Calculated properties

r2SCAN+rVV10 predicts that pyridine adsorbed on α-cristobalite SiO2(101) with 4.9 NH2 per nm² (coverage 0.61 per nm², intact) (remark: the surface is metastable, as it has a lower form) has a shortest hydrogen bond (N-H···N, from the surface's H to the acceptor) of 2.13 Å.